Computed values

Crystal & Symmetry & Case & Method & Bandgap calculated with G0W0 [eV] & expt. \\
\hline
PdS$_{6}$Cl$_{2}$ & P2$_{1}$/c & - & G0W0@r²SCAN & 3.30 & - \\
defect chalcopyrite cadmium gallium selenide & - & atoms: as cut & G0W0@r²SCAN & 2.56 & band gap = 2.43 eV (single crystal, photoelectric measurements) \\